Computed values

formula, space group, case, experiment, functional, remark, theoretical band gap [eV]
Y3AsS2, P-3m1, -, -, vdW-DF2, -, 0.00
HfO2, "Pmn21, orthorhombic", -, "HfO2 (phase not stated): band gap = 5.6 eV (approximate, gate dielectric)", HSE12, -, 5.93
(11-20) SnPb2Mg2S5 surface, "R3m, rhombohedral", 7.9 Å thick, -, HSE06, "doubtful: the cells may differ in a second way, such as a distortion that only some of them made, so their differences needn't come from the stated change", 2.48
Ni4RhCoSi6, "I4/mmm, tetragonal", -, -, HSE06, -, 0.00